Computed values

Compound	Symmetry	System	Functional	Remark	γ_surf [J/m^2]	experiment
ordered Hf0.5Zr0.5O2	P21/c, No. 14	(001) surface plane, 10.8 Å film	SCAN	doubtful: it includes the strain energy of another functional's geometry	1.5	-
Cu5 Mg3	Amm2, No. 38	(010) surface plane, 17.9 Å film	EAM (force field)	-	1.3	-
Cs1 In1 Se3	P21/c, No. 14	(010) surface plane, 11.8 Å film	PBEsol	-	0.1	-
tetragonal SnF2	-	(001) surface plane, 10.2 Å film	PBEsol	-	0.2	-
Ga1 S2 Se1 Ti2	C2, No. 5	(100) surface plane, 7.1 Å film	PBEsol	-	0.6	-
Cu3 Pt1	C2/m, No. 12	(010) surface plane, 6.8 Å film	MEAM (force field)	-	1.7	-
HfNbC2	P4/mmm	(110) surface, 4.6 Å film	LDA	doubtful: it includes the strain energy of another functional's geometry	2.1	-
Ni	-	(111) surface plane, 12.0 Å film	EAM (force field)	-	1.4	Ni (Fm-3m): mean surface energy = 1.73 J/m²
hcp Ag	P63/mmc	(0001) surface, 9.6 Å film	MEAM (force field)	-	0.8	Ag (Fm-3m): mean surface energy = 1.14 J/m² (crystal-vapour)
ordered Ga0.5Al0.5As	Cm, No. 8	(010) surface plane, 10.0 Å film	PBE	doubtful: it includes the strain energy of another functional's geometry	0.6	-
CrB-type CaSi	-	(001) surface plane, 11.7 Å film	PW91	doubtful: it includes the strain energy of another functional's geometry	0.8	-
Al1 Ga1 O3	R3c, No. 161	(11-20) surface plane, 9.8 Å film	PET-OMAD-S (machine-learned potential)	-	1.7	-
Ca1 Cl1 F1	P63/mmc, No. 194	(11-20) surface plane, 7.8 Å film	PBE	-	0.4	-
Fe1 Li1 P1	P4/nmm, No. 129	(100) surface plane, 7.3 Å film	PET-OMat-S (machine-learned potential)	-	1.5	-
Al1 I1 Li1 P1	R3m, No. 160	(11-20) surface plane, 6.3 Å film	vdW-DF-cx	doubtful: it includes the strain energy of another functional's geometry	-0.1	-
theta-Al2O3	C2/m	(100) surface, 11.6 Å film	MACE-MPA-0 (machine-learned potential)	-	0.6	Al2O3 (phase not stated): mean surface energy = 0.905 J/m² (face)